pyrite-type MgSe2 (space group Pa-3) by r2SCAN meta-GGA -> electronic permittivity by r2SCAN 6.42